Task: estimate the r2SCAN result for the (001) surface of LaAg2 (Imma) (ending in La over 2 Ag).
Answer: vacuum work function 2.65 eV

Task: estimate the r2SCAN result for the (001) surface of Ti2ZnGa3 (Cmmm) (ending in ZnGa2 over Ti2Ga).
Answer: vacuum work function 4.25 eV

Task: estimate the r2SCAN result for the ScHf3Si4 (100) surface (Pm) (terminated by HfSi over Si).
Answer: vacuum work function 3.79 eV

Q: What does r2SCAN give for the Mo5As4 (310) surface (I4/m) (terminated by As over Mo, As and Mo)?
A: The vacuum work function is 4.52 eV.